Ho₄MgS₇ (space group C2/m)
functional: the Bethe-Salpeter equation for an X-ray absorption spectrum (on r²SCAN's bands)
remark: at one of S's 4 sites
BSE absorption cross-section at the first S K-edge peak: 0.21 Mb

Y₄MgS₇ (space group Cm), element: S, site: S7
functional: the Bethe-Salpeter equation for an X-ray absorption spectrum (on r²SCAN's bands)
remark: at one of S's 7 sites
BSE absorption cross-section at the first S K-edge peak: 0.19 Mb

BiCdS₂Cl (space group Pnma)
functional: the Bethe-Salpeter equation for an X-ray absorption spectrum (on r²SCAN's bands)
remark: at one of S's 2 sites
BSE absorption cross-section at the first S K-edge peak: 0.34 Mb

PbCu₂SiS₄ (space group P3₂21)
functional: the Bethe-Salpeter equation for an X-ray absorption spectrum (on r²SCAN's bands)
remark: at one of S's 2 sites
BSE absorption cross-section at the first S K-edge peak: 0.25 Mb

AsSeS (space group C2/m)
functional: the Bethe-Salpeter equation for an X-ray absorption spectrum (on r²SCAN's bands)
BSE absorption cross-section at the first S K-edge peak: 0.48 Mb

KNd(SO₄)₂ (space group P1̄)
functional: the Bethe-Salpeter equation for an X-ray absorption spectrum (on r²SCAN's bands)
BSE absorption cross-section at the first S K-edge peak: 0.87 Mb

orthorhombic PdS₂
functional: the Bethe-Salpeter equation for an X-ray absorption spectrum (on r²SCAN's bands)
BSE absorption cross-section at the first S K-edge peak: 0.54 Mb

imiterite (Ag₂HgS₂)
functional: the Bethe-Salpeter equation for an X-ray absorption spectrum (on r²SCAN's bands)
BSE absorption cross-section at the first S K-edge peak: 0.24 Mb